DFT results

Q: What does WC give for La2PdAl (space group P4/mmm, tetragonal)?
A: The theoretical band-gap energy is 0.00 eV.

Task: estimate the PBE0-1/3 result for Sr2HfZrF12 (space group C222) (on the lattice of Ba2HfZrF12).
Answer: theoretical band-gap energy 10.44 eV

Q: What does GGA-PBEsol give for LuNdO2 (space group R-3m, rhombohedral)?
A: The theoretical band-gap energy is 0.00 eV.

Task: estimate the PBEsol+DMFT result for MnAu9Co2 (space group P4/mmm, tetragonal).
Answer: theoretical band-gap energy 0.00 eV